Crystal; System; Method; Remark; Lower bound on log10 of the ratio of uptake rates, Ru(0001) to Ta2O5, at 250 °C; Upper end of the range of log10(rate on Ru(0001) / rate on Ta2O5) for uptake at 250 °C
clean Ru(0001) compared with amorphous Ta2O5 with an OH density of 4.7 nm⁻²; "initial uptake of tricarbonyl(trimethylenemethane)ruthenium after the inhibitor trimethoxy(propyl)silane (100 Pa; a layer with a one-molecule gap in each cell wherever it stays), precursor partial pressure 10 Pa"; transition-state theory on optB88-vdW//r2SCAN+rVV10 (no better than guessing on published processes); "r2SCAN+rVV10 missed its lab check on sticking probabilities; first steps on ideal surfaces, not a film's selectivity; one patch of a glass that a learned potential made; the limits are for a further step that takes 1 s or no time; the slab has a lower form; this approach missed its lab check on selectivity; uptake on Ru(0001) may be too high; uptake on Ta2O5 may be too high"; 7.4; 8.5